Computed values

Ag2BiSbF8 (space group I4/mmm) was studied in SCAN (remark: doubtful: it includes the strain energy of another functional's geometry), where its mixing energy relative to AgBiF₄ and AgSbF₄ in the P4/mmm structure equals 0.387 meV/atom.